Q: What does r2SCAN+rVV10 give for the (210) surface of antipolar orthorhombic (Pbca) HfO2 (long axis a, bare, lowest termination found) (remark: not checked against measurements)?
A: The surface energy is 2.06 J/m².

Task: estimate the RPBE//rev-vdW-DF2 result for HCHO adsorbed on the Co/Si termination of CoSi(100) (remark: the same calculation in rev-vdW-DF2 missed its lab check on binding energies).
Answer: harmonic Gibbs free energy of adsorption at 10 Pa and 200 °C 0.47 eV, harmonic Gibbs free energy of adsorption at 10 Pa and 300 °C 0.73 eV and harmonic Gibbs free energy of adsorption at 10 Pa and 400 °C 0.98 eV